transition-state theory on rev-vdW-DF2 on r2SCAN+rVV10 geometries predicts that one Ar atom in amorphous SiOCN with 11% H (modelled as Si40O40N18C10H14) (remark: not checked against measurements; the glass is a bond-switching model; uncertain by an order of magnitude or more; a real film may be far more permeable) has a decadic logarithm of the gas permeability coefficient in mol/(m s Pa), low-concentration limit, 200 °C, median of 5 model cells of -26.9 and a decadic logarithm of the gas permeability coefficient in mol/(m s Pa), low-concentration limit, 400 °C, median of 5 model cells of -23.1.